Computed values

With r2SCAN, we obtain for NiAu2In (P4/mmm) a basal-plane ρ<sub>e</sub>-ph at 300 K of 16.50 micro-ohm cm, a c-axis ρ<sub>e</sub>-ph at 300 K of 24.25 micro-ohm cm, a λ of 0.445 and a mean free path of electrons at 300 K of 5.552 nm.

With HSE06, we obtain for Pt3Se2S6 (P1) (remark: doubtful: the cell and its end members may not have kept one structure) a mixing energy relative to Pt<sub>3</sub>Se<sub>8</sub> and Pt<sub>3</sub>S<sub>8</sub> in the R-3 structure of 7.499 meV atom⁻¹.

Calculations on Sr2SiF8 (C2/m) with r2SCAN+D4 yield a static dielectric constant of 6.

With PET-OMAD-S (machine-learned potential), we obtain for BiIn<sub>4</sub>Sb<sub>2</sub>Se (I-42m) a minimum optical phonon frequency ω<sub>min</sub> at the Γ point (imaginary modes negative) of 37.62 1/cm.

Calculations on SrMgZn2Ge2 (P-3m1) (-0.8% biaxial strain in the (0001) plane) with PBEsol yield a mean density of states in a window of roughly ±0.2 eV centred on E<sub>F</sub> of 0.192 states/eV per atom, a strain energy per atom of 1.160 meV atom⁻¹ and a mean biaxial stress (tension positive) of -1.257 GPa.

With r2SCAN, we obtain for Cu5In (R32) a density of 9.182 g/cc, a mean NN distance of 2.594 angstrom, a unit cell dimension a of 4.571 angstrom, a lattice parameter c of 12.97 angstrom and an average distance from the Cu site to its 12 nearest neighbors of 2.641 angstrom.

Calculations on Si2Te3S (C2) with LDA yield a conduction-band effective mass of 0.65 m₀.

Calculations on LiIn2SbTe2 (I-4m2) (-1.5% biaxial strain in the (110) plane) with TM yield an atomic volume of 32 Å3/atom.

Calculations on Al<sub>2</sub>Fe<sub>3</sub>Sn (P4/mmm) (on the lattice of Fe3GaAl2) with r2SCAN (remark: doubtful: it relaxed to a cell whose proportions differ from the given one's by over 8%) yield a minimum optical phonon frequency ω<sub>min</sub> at the Γ point (imaginary modes negative) of 135.5 1/cm.

Calculations on ScV<sub>5</sub> (Cmmm) with HSE06 yield a theoretical energy gap of 0.0 eV.

Calculations on P<sub>3</sub>SbSi<sub>4</sub>Ta<sub>2</sub>V<sub>2</sub> (I4mm) with BEEF-vdW yield a ΔE<sub>f</sub> of -0.4 eV per atom.

With r2SCAN+rVV10, we obtain for Ga4PAs2Bi (Amm2) a ΔE<sub>f</sub> of -0.3 eV per atom.

With PBEsol, we obtain for As<sub>2</sub>Cl<sub>9</sub>Cs<sub>3</sub> (P-3m1) a minimum optical phonon frequency ω<sub>min</sub> at the Γ point (imaginary modes negative) of 41.76 1/cm, a Tr(κ<sub>L</sub>)/3 at 300 K of 0.360 W/(m·K), a lattice contribution to the thermal conductivity normal to the c axis at 300 K of 0.366 W/(m·K), a lattice contribution to the c-axis thermal conductivity at 300 K of 0.349 W/(m·K) and a lattice thermal conductivity (κ<sub>xx</sub> + κ<sub>yy</sub> + κ<sub>zz</sub>)/3 at 300 K with one isotope per element of 0.361 W/(m·K).

With PBEsol, we obtain for Ce<sub>2</sub>O<sub>2</sub>S (P-3m1) a net spin moment of 0.4 μB per atom.

Calculations on AlAs<sub>2</sub>Ga<sub>6</sub>P<sub>5</sub> (R3m) with PBEsol (remark: doubtful) yield a conduction-band effective mass of 0.14 m₀.

With optB86b-vdW, we obtain for BGa<sub>3</sub>NSb<sub>3</sub> (Amm2) (remark: doubtful: it includes the strain energy of another functional's geometry) a ΔE<sub>f</sub> of 0.1 eV per atom.

Calculations on GeNi<sub>2</sub>Sc<sub>2</sub> (Immm) with r2SCAN yield a longest Ni–neighbour distance in the first coordination sphere of 2.792 angstrom.

Calculations on Al<sub>2</sub>CuNi (P4/mmm) (on the lattice of NiPtAl2) with r2SCAN yield a mean NN distance of 2.586 angstrom and an average distance from the Cu site to its 14 nearest neighbors of 2.755 angstrom.

With r2SCAN, we obtain for BrCl<sub>3</sub>Li<sub>2</sub>Mg (Amm2) a static dielectric constant of 10.

With WC, we obtain for CHf<sub>4</sub>N (I-4m2) a theoretical energy gap of 0.0 eV.

Calculations on Ta2Ru (I4/mmm) with HSEsol yield an atomic volume of 16 Å3/atom.

With optB88-vdW, we obtain for N<sub>2</sub>TiY (R-3m) an atomic volume of 12 Å3/atom.

Calculations on TiV2C (Cmcm) with PET-OMat-S (machine-learned potential) yield a G<sub>H</sub> of 102.1 GPa, an E<sub>VRH</sub> of 264.2 GPa, a Hill-averaged Poisson ratio of 0.294, a v<sub>L</sub> (polycrystal) of 7.778 km s⁻¹, a polycrystalline transverse sound velocity of 4.204 km s⁻¹ and a Θ<sub>D</sub> (elastic) of 616.7 K.

Calculations on BGa<sub>2</sub>Sb<sub>3</sub> (Imm2) with LDA (remark: doubtful: it includes the strain energy of another functional's geometry) yield a ΔE<sub>f</sub> of 0.1 eV per atom.